Simulation summary

Q: What does RPBE ΔSCF on r2SCAN+rVV10 geometries give for a surface Ir atom (bonded to 9 Ir, and to Cl and W of the adsorbate; 0.1 Å above the adsorbate-free surface's top heavy atom) beside the adsorbed product of the step WCl5 → WCl4* + Cl* on bare Ir(111) (coverage 0.98 per nm²) (remark: its lab check passed, but had no case like this; the product may have lower forms)?
A: The Ir 4f7/2 core-level binding energy relative to E$_{F}$ (calibrated against one experimental peak) is 60.52 eV and the iridium 4f7/2 core-electron binding energy shift (ΔCEBE) from the same level in the substrate is -0.29 eV.